Relaxed structures from a DFT study of the aqueous cleavage of the Si-N bond of Si(NH2)F2-NHSiH3 (a cluster model of silicon nitride) by two HF; 3 further explicit waters, its parts already together

They can include metastable forms and fragments. Learned potentials proposed many of the starting structures.

The reactants' complex (4 F, 14 H, 2 N, 3 O and 2 Si atoms, singlet), relaxed in B3LYP-D4 in a continuum of water:
25
pbc="F F F"
N -0.671 0.746 1.42
Si -0.71 2.017 0.179
F 0.033 3.253 0.863
F -2.22 2.499 0.027
N -0.072 1.455 -1.247
Si -0.394 1.912 -2.907
F 0.517 -2.526 -0.563
F 1.803 -0.687 -1.027
O 1.288 -2.872 2.023
O 1.889 -0.177 1.72
O -1.779 -1.569 0.433
H 0.332 0.42 1.613
H -1.185 -0.126 1.094
H 0.648 0.715 -1.147
H -1.391 3.005 -2.873
H 0.853 2.378 -3.557
H -0.927 0.754 -3.661
H 0.5 -3.047 2.559
H -1.074 1.037 2.321
H 0.965 -2.867 1.093
H 1.186 -1.583 -0.825
H 2.089 -0.247 0.764
H 1.722 -1.114 1.981
H -2.417 -1.417 -0.281
H -0.985 -1.961 -0.003

The products' complex (4 F, 14 H, 2 N, 3 O and 2 Si atoms, singlet), relaxed in B3LYP-D4 in a continuum of water:
25
pbc="F F F"
N 1.59 -1.324 -2.09
Si -0.219 -0.59 -1.955
F -0.775 -2.169 -2.262
F -1.807 -0.035 -1.786
N 0.477 1.601 1.037
Si 1.474 0.336 1.887
F -0.194 -0.262 -3.623
F -0.122 -0.972 -0.27
O -2.376 -1.178 1.232
O 0.484 0.969 -1.585
O -2.198 1.473 1.912
H 2.254 -0.809 -1.504
H 1.945 -1.279 -3.049
H 0.858 2.548 1.156
H 2.45 -0.181 0.911
H 0.555 -0.69 2.403
H 2.151 1.046 2.993
H 0.433 1.41 -0.013
H 1.633 -2.306 -1.803
H -2.169 -1.772 1.969
H -1.572 -1.181 0.669
H 0.273 1.652 -2.235
H -0.514 1.623 1.389
H -2.34 0.506 1.747
H -2.291 1.584 2.87

An intermediate (4 F, 14 H, 2 N, 3 O and 2 Si atoms, singlet), relaxed in B3LYP-D4 in a continuum of water:
25
pbc="F F F"
N 0.785 0.436 -1.731
Si 0.933 1.763 -0.328
F 0.586 2.883 -1.47
F 2.517 1.359 -0.236
N -0.265 0.978 0.627
Si -1.123 1.694 1.972
F -2.055 -0.203 -2.377
F 1.145 2.972 0.829
O 0.925 -2.266 -0.526
O 1.443 -1.152 1.909
O -1.727 -1.913 -0.683
H 0.982 -0.524 -1.401
H 1.442 0.63 -2.493
H 0.897 -0.388 1.628
H -0.247 1.85 3.156
H -1.713 3.015 1.641
H -2.221 0.754 2.309
H -0.757 -2.144 -0.637
H -0.155 0.407 -2.15
H 1.358 -3.109 -0.73
H -1.941 -0.934 -1.687
H 0.959 -1.54 2.654
H 1.193 -2.025 0.395
H -2.195 -2.74 -0.874
H -0.766 0.197 0.202

An intermediate (4 F, 14 H, 2 N, 3 O and 2 Si atoms, singlet), relaxed in B3LYP-D4 in a continuum of water:
25
pbc="F F F"
N 0.577 2.466 -1.281
Si -0.518 1.002 -0.568
F -1.646 2.209 -0.16
F 0.793 -0.041 -1.078
N -1.506 -0.361 0.106
Si -2.664 -1.212 -0.866
F 0.294 1.255 0.932
F -1.168 0.851 -2.134
O 2.573 0.453 2.152
O 2.164 -1.495 0.527
O -0.027 -2.28 1.401
H 0.039 3.054 -1.923
H 1.392 2.126 -1.799
H -1.924 -0.074 0.996
H -1.977 -1.95 -1.954
H -3.733 -0.375 -1.475
H -3.348 -2.21 0.003
H -0.589 -1.604 0.888
H 0.929 3.078 -0.54
H 1.79 0.917 1.781
H 3.333 1.021 1.952
H 2.466 -0.791 1.207
H 1.756 -0.945 -0.206
H -0.303 -3.156 1.089
H 1.297 -1.938 0.949

An intermediate (4 F, 14 H, 2 N, 3 O and 2 Si atoms, singlet), relaxed in B3LYP-D4 in a continuum of water:
25
pbc="F F F"
N 0.592 2.491 -1.151
Si -0.529 1.074 -0.502
F -1.617 2.221 0.081
F 0.58 -0.068 -1.102
N -1.619 -0.347 0.182
Si -2.58 -1.335 -0.987
F 0.319 1.123 0.974
F -1.342 1.033 -1.983
O 2.854 0.574 1.892
O 2.294 -1.695 0.358
O -0.051 -2.243 1.708
H 1.517 2.154 -1.436
H 0.747 3.215 -0.443
H -2.258 0.063 0.875
H -3.145 -2.46 -0.208
H -1.67 -1.843 -2.028
H -3.666 -0.499 -1.53
H -1.023 -1 0.739
H 0.185 2.957 -1.968
H 1.986 0.898 1.576
H 3.504 1.18 1.504
H 2.656 -0.985 0.934
H 1.766 -1.193 -0.294
H -0.33 -3.156 1.545
H 0.83 -2.16 1.266

An intermediate (4 F, 14 H, 2 N, 3 O and 2 Si atoms, singlet), relaxed in B3LYP-D4 in a continuum of water:
25
pbc="F F F"
N 0.311 1.286 -0.186
Si -0.85 0.181 0.563
F 0.443 -1.001 0.756
F -2.114 1.302 0.322
N -1.179 0.111 2.246
Si -2.377 0.997 3.124
F 1.425 2.704 1.524
F -1.592 -0.881 -0.471
O 2.826 0.228 -2.146
O -0.469 -2.178 -2.679
O 1.667 -1.905 -1.32
H 1.097 0.846 -0.67
H 0.944 2.097 0.811
H -0.765 -3.093 -2.811
H -2.199 2.469 3.031
H -3.766 0.687 2.696
H -2.24 0.607 4.552
H 2.163 -1.083 -1.686
H -0.116 1.96 -0.823
H 2.542 0.491 -3.037
H -1.077 -1.798 -2.014
H 0.854 -2.077 -1.936
H 3.795 0.172 -2.195
H 1.264 -1.616 -0.449
H -0.588 -0.507 2.799

An intermediate (4 F, 14 H, 2 N, 3 O and 2 Si atoms, singlet), relaxed in B3LYP-D4 in a continuum of water:
25
pbc="F F F"
N -1.484 1.329 0.05
Si -1.087 0.664 1.625
F -0.067 1.376 2.686
F -1.666 -0.813 2.013
N 0.463 -0.233 0.883
Si 1.607 -1.055 2.011
F -2.816 -0.32 -1.26
F -2.405 1.404 2.339
O 0.957 0.002 -2.891
O -0.516 -1.796 -1.391
O 1.938 1.529 -0.841
H -2.073 2.164 0.089
H -0.704 1.52 -0.583
H 1.019 0.46 0.333
H 2.603 -0.048 2.426
H 0.851 -1.576 3.165
H 2.249 -2.156 1.261
H 0.465 -0.71 -2.418
H -2.277 0.385 -0.701
H 0.131 -0.909 0.168
H 1.63 -0.459 -3.415
H -0.56 -2.75 -1.555
H -1.439 -1.468 -1.433
H 1.62 1.041 -1.641
H 1.56 2.417 -0.919

An intermediate (4 F, 14 H, 2 N, 3 O and 2 Si atoms, singlet), relaxed in B3LYP-D4 in a continuum of water:
25
pbc="F F F"
N 0.479 1.743 -1.653
Si -0.954 0.648 -1.357
F -1.691 1.911 -0.541
F -0.139 -0.577 -2.144
N -1.055 -0.366 0.156
Si -2.663 -1.095 0.607
F 1.965 1.609 0.442
F -2.199 0.542 -2.391
O 0.082 1.187 2.185
O 3.005 -0.771 0.303
O 0.842 -2.413 0.338
H 0.216 2.728 -1.768
H 1.044 1.466 -2.463
H -0.729 0.221 0.976
H -2.437 -1.809 1.878
H -3.025 -2.011 -0.491
H -3.624 0.013 0.749
H -0.357 -1.159 0.121
H 1.142 1.713 -0.788
H 0.877 1.383 1.617
H 0.407 0.619 2.899
H 3.599 -0.882 1.06
H 2.643 0.155 0.383
H 0.903 -2.988 -0.439
H 1.671 -1.865 0.322
